Q: What does transition-state theory on RPBE give for a hafnium adatom on nickel (100) (remark: the same calculation in r2SCAN+rVV10 missed its lab check on barriers; the prefactor is assumed, and may be tenfold off)?
A: The Γ$_{ex}$ per path for adatom exchange with a surface atom at 25 °C is 3.2e-06 s⁻¹, the Γ$_{ex}$ per path for adatom exchange with a surface atom at 100 °C is 0.012 s⁻¹, the Γ$_{ex}$ per path for adatom exchange with a surface atom at 250 °C is 130 s⁻¹ and the Γ$_{ex}$ per path for adatom exchange with a surface atom at 400 °C is 24000 s⁻¹.

Task: estimate the LAK on r²SCAN geometries result for an O atom (bonded to 2 Ga and 1 Zn; 3.16 Å from the defect) at an O vacancy (charge +2; the missing O was bonded to 2 Ga and 1 Zn; nearest metals Zn at 2.5 Å, Ga at 2.9 Å, Ga at 2.9 Å, Zn at 2.9 Å and Ga at 3.1 Å) in gallium zinc oxide (amorphous, 1 Ga per 1 Zn) (remark: such values missed their lab check; a learned potential made the glass; includes a lasting rearrangement of the glass).
Answer: ¹⁷O NMR quadrupolar coupling parameter C_Q 4.90 MHz